{"formula": "La₆P₄TeSe", "sg": "C2/m, no. 12", "xc": "r²SCAN+SOC", "formation energy [eV/atom]": -1.95}
{"formula": "Fe₂La₂Si₂C", "sg": "C2/m, no. 12", "xc": "PET-OMat-S (machine-learned potential)", "formation energy [eV/atom]": -0.61}
{"formula": "Sr2AuAs", "sg": "R3m", "xc": "r²SCAN", "formation energy [eV/atom]": -1.04}
{"formula": "LiIn4F5", "sg": "I4/m", "xc": "SevenNet-0+D3(BJ) (machine-learned potential)", "formation energy [eV/atom]": -1.94}
{"formula": "L12 PtCo₃", "xc": "RPA@PBEsol", "remark": "doubtful: it includes the strain energy of another functional's geometry", "formation energy [eV/atom]": -0.12}
{"formula": "Bi₂SrO₆", "sg": "P-31m, no. 162", "xc": "GGA-PBEsol", "formation energy [eV/atom]": -1.46}
{"formula": "K2Li4BiAs", "sg": "Pmm2", "xc": "MACE-MPA-0+D3(BJ) (machine-learned potential)", "formation energy [eV/atom]": -0.54}
{"formula": "Al₂In₅Sb₇", "sg": "I-4m2, no. 119", "xc": "HSE", "remark": "doubtful: it includes the strain energy of another functional's geometry", "formation energy [eV/atom]": -0.24}
{"formula": "potassium hexafluoroosmate(V)", "sg": "R-3m, no. 166", "xc": "GGA-PBEsol", "formation energy [eV/atom]": -2.16}
{"formula": "In₄Ag₄Ti₃Zr", "sg": "P-43m, no. 215", "xc": "r²SCAN", "formation energy [eV/atom]": 0.02}
{"formula": "AlKS₂", "sg": "C2/c, no. 15", "xc": "GGA-PBEsol", "formation energy [eV/atom]": -1.30}
{"formula": "AlPt₄Ba", "sg": "F-43m, no. 216", "xc": "r²SCAN+SOC", "formation energy [eV/atom]": -0.44}
{"formula": "BiNi₄In₄Sb₃", "sg": "P-43m, no. 215", "xc": "HSE", "formation energy [eV/atom]": -0.19}
{"formula": "Ti₃YB₈", "sg": "P6/mmm, no. 191", "xc": "GGA-PBEsol", "formation energy [eV/atom]": -0.92}
{"formula": "YCaSb", "sg": "P4/nmm, no. 129", "xc": "rev-vdW-DF2", "remark": "doubtful: it includes the strain energy of another functional's geometry", "formation energy [eV/atom]": -0.85}
{"formula": "Zn₄MgS₄Se", "sg": "Imm2, no. 44", "xc": "r²SCAN+rVV10", "remark": "doubtful: it includes the strain energy of another functional's geometry", "formation energy [eV/atom]": -1.11}
{"formula": "AlCu₂Ta", "sg": "P4/mmm, no. 123", "xc": "LAK", "formation energy [eV/atom]": -0.02}
{"formula": "Sn₃CdTe₄", "sg": "P4/mmm, no. 123", "xc": "r²SCAN", "formation energy [eV/atom]": -0.29}
{"formula": "CdCu₂SiSeTe₃", "sg": "Cm, no. 8", "xc": "BLYP", "remark": "doubtful: it includes the strain energy of another functional's geometry", "formation energy [eV/atom]": -0.23}
{"formula": "Ag₂LaZn", "sg": "R-3m, no. 166", "xc": "PET-OMAD-S (machine-learned potential)", "formation energy [eV/atom]": -0.18}
{"formula": "PbCd4Se5", "sg": "I-4", "xc": "r²SCAN+SOC", "formation energy [eV/atom]": -0.66}
{"formula": "Mo₂RuNb", "sg": "P4/mmm, no. 123", "xc": "PET-OMAD-S (machine-learned potential)", "formation energy [eV/atom]": 0.05}
{"formula": "magnesium hafnate", "sg": "R3c, no. 161", "xc": "r²SCAN", "formation energy [eV/atom]": -3.44}
{"formula": "InRh₂Y₃", "sg": "P4/mmm, no. 123", "xc": "r²SCAN+SOC", "formation energy [eV/atom]": -0.81}